GGA-PBEsol run on substitutional Co on the Ru site at the Σ3 (111)[1-10] symmetric tilt grain boundary of CsCl-type RuAl, 1 solute atom per 0.62 nm² (remark: not checked against measurements) finished: segregation energy from a substitutional site in bulk RuAl (negative if bound) (most stable site) = -0.14 eV